Calculated properties

r²SCAN run on HfMoCN (P31m) finished: average DOS within approximately ±0.4 eV of the Fermi level = 0.413 states/eV per atom
GGA-PBEsol run on BaNi₂Si (P6₃/mmc) (remark: without LO-TO splitting) finished: top zone-centre optical mode = 365 1/cm
r²SCAN run on Cs₃ReO₄(1 0 0) surface (I4̄2m), d_slab = 6.7 Å finished: electron affinity χ = 1.21 eV
HSE run on Hf4C2AsS (P-6m2) finished: calculated VBM–CBM gap = 0.00 eV
r²SCAN+SOC run on CsAuSe3 (C2/c), (001) surface, 14.1 Å film finished: electron affinity χ = 3.29 eV
r²SCAN run on LaAg₈Zn₄ (I4/mmm), Mg substituting for Ag (Mg_Ag) (12-fold site), 12.5% Mg-doped finished: average DOS within approximately ±0.4 eV of the Fermi level = 0.378 states/eV per atom
HSE run on CsNaCd2Sb2 (P-3m1), As substituting for Sb, 1 in 8 finished: average DOS within approximately ±0.4 eV of the Fermi level = 0.024 states/eV per atom
N12 run on CsPdBr₃(1 1 0) surface (C2/c), d_slab = 6.3 Å (remark: doubtful: it includes the strain energy of another functional's geometry) finished: surface energy = 0.05 J/m2
HSE run on Co₃PtPd₂(1 0 0) surface (C2/m), d_slab = 21.9 Å finished: E_vac − E_F = 4.42 eV
r²SCAN run on Pd6Ga8Al (R-3) finished: average DOS within approximately ±0.4 eV of the Fermi level = 0.246 states/eV per atom
PET-MAD-S 1.6 (machine-learned potential) run on VCd3Ga3 (R-3m) finished: shear modulus (VRH average) = 37.07 GPa, E_VRH = 96.29 GPa, c11 = 155.8 GPa, c12 = 59.82 GPa, c13 = 46.32 GPa, c33 = 113.1 GPa
BLYP run on Ir₃InAl₂ (P4/mmm), neutral missing Ir atom (V_Ir) (8-fold site), 24-atom supercell finished: average DOS within approximately ±0.4 eV of the Fermi level = 0.281 states/eV per atom